| Formula | Space group | Method | Result |
|---|---|---|---|
| Ca8Pt2In | C2/m | r²SCAN | resistivity times mean free path along worst axis 34.4 ×10⁻¹⁶ Ω m² |
| La₃SiSb | Cmmm | r²SCAN+rVV10 | absorption of a small sphere in water (400 to 700 nm) 15 μm²/μm³; absorption of a small sphere in water (700 to 1350 nm) 5.8 μm²/μm³ |